DFT results

* tetragonal Fe<sub>3</sub>Pd<sub>5</sub> (No. 123): MEAM (force field) bulk modulus 165 GPa
* tetragonal VWMoPd (No. 99), P4mm site ordering, fraction of unlike pairs = 29%: SOGGA computed band gap 0.00 eV
* tetragonal MgAg<sub>2</sub>GeS<sub>4</sub> (No. 121): DFT (PBEsol) formation energy -0.54 eV per atom
* cubic CsRbHgTe (No. 215): r2SCAN meta-GGA volume 42.8 Å³ per atom
* tetragonal Ba<sub>2</sub>SnTiO<sub>6</sub> (No. 123), P4/mmm starting geometry: SCAN formation energy -3.00 eV per atom
* orthorhombic Sn<sub>8</sub>Se<sub>5</sub>STe<sub>2</sub> (No. 22): PET-MAD-S 1.6 (machine-learned potential) formation energy -0.36 eV per atom
* SrAu2In2 (P4/nmm): MS1 formation energy -0.63 eV per atom
* tetragonal Pb<sub>4</sub>HgO<sub>5</sub> (No. 87): DFT-LDA (remark: doubtful) hole mass (harmonic mean over directions) 0.516 m_e
* trigonal Ir<sub>7</sub>Ge<sub>2</sub>Si<sub>2</sub> (No. 156): DFT-LDA density of states within about 0.4 eV of the Fermi level 0.574 states/eV per atom
* monoclinic Y<sub>3</sub>Ru<sub>2</sub>Zn<sub>4</sub> (No. 12), +3% biaxial strain parallel to (001): r2SCAN meta-GGA lattice constant a 11.18 Å, lattice constant b 4.259 Å, lattice constant c 8.370 Å, density 6.746 g/cm³, mean distance to the nearest neighbour 2.670 Å, shortest distance from Y to its first shell of neighbours 2.880 Å
* tetragonal MnAlSi (No. 129): PBEsol+DMFT largest lasting moment of a d shell in the paramagnet 1.444 μB, largest instantaneous moment of a d shell 2.274 μB
* hexagonal MnCo<sub>7</sub> (No. 187): DFT (PBEsol) (remark: doubtful) transverse speed of sound in a polycrystal 3.700 km/s, elastic Debye temperature 562.7 K
* monoclinic CuAg<sub>2</sub>Sn<sub>4</sub> (No. 12): DFT (PBEsol) formation energy -0.03 eV per atom
* cubic Pb<sub>6</sub>SiSe<sub>8</sub> (No. 216): r2SCAN meta-GGA mean electron effective mass 0.40 electron masses
* tetragonal Li<sub>2</sub>TlAsS<sub>4</sub> (No. 121): r2SCAN meta-GGA volume 22.6 Å³ per atom
* Mg2Cd5STe6 (Cm), -2% uniaxial strain along [010]: HSE06 hybrid DFT computed band gap 1.69 eV